{"formula": "pristine Ru(0001) against a methylated amorphous SiO2 model of SiOCH bearing 2.8 Si-CH3 and 1.4 OH groups per nm²", "case": "initial uptake of (1-ethyl-1,4-cyclohexadiene)(ethylbenzene)ruthenium after the inhibitor bis(dimethylamino)dimethylsilane (100 Pa; a full layer wherever it stays), precursor at 10 Pa", "xc": "transition-state theory on rev-vdW-DF2//r²SCAN+rVV10 (no better than guessing on published processes)", "remark": "this method missed its lab check on sticking probabilities; first steps on ideal surfaces, not a film's selectivity; one patch of a glass that a learned potential made; the slab may have a lower form; this approach missed its lab check on selectivity; uptake on Ru(0001) is rough; uptake on SiOCH may be too low", "log10(R_Ru(0001)/R_SiOCH) for uptake at 150 °C": -9.1}